DFT results

DFT (r2SCAN) predicts that a-Si0.69Ta0.25Mg0.06O2.065 (remark: a learned potential made the glass) has a formation energy of -2.914 eV/atom.
DFT (r2SCAN) gives amorphous Al55Si45 oxynitride with 24% N (remark: a learned potential made the glass) a formation energy of -2.504 eV/atom.
r²SCAN+D3 predicts that a-Ga5Ge15Si12Te68 (remark: a learned potential made the glass) has a formation energy of 0.007 eV/atom.
r²SCAN+D3 gives a-As16Si8Te76 (remark: a learned potential made the glass) a formation energy of 0.087 eV/atom.
r²SCAN+D3 gives amorphous Ge32Si16Sb7Te23.4Se21.6 (remark: a learned potential made the glass) a formation energy of -0.024 eV/atom.
r²SCAN+D3 predicts that amorphous Ge18Sb9Se73 (remark: a learned potential made the glass) has a formation energy of -0.131 eV/atom.
DFT (r2SCAN) gives amorphous Ta45Si35Ti10Y10 oxide (remark: a learned potential made the glass) a formation energy of -3.030 eV/atom.
r²SCAN+D3 gives a-As22Ge16S20.1Se32.9Si9 (remark: a learned potential made the glass) a formation energy of -0.205 eV/atom.
DFT (r2SCAN) gives a-AlSiLaOxNy (Al:Si:La = 58:37:5, O:N = 60:40) (remark: a learned potential made the glass) a formation energy of -2.264 eV/atom.
DFT (r2SCAN) predicts that a-MgSiOxNy (Mg:Si = 53:47, O:N = 95:5) (remark: a learned potential made the glass) has a formation energy of -2.818 eV/atom.
r²SCAN+D3 predicts that a-Ga8Ge9S46.5Te36.5 (remark: a learned potential made the glass) has a formation energy of -0.148 eV/atom.
DFT (r2SCAN) predicts that a-Si0.74Ta0.26O2.13 (remark: a learned potential made the glass) has a formation energy of -2.917 eV/atom.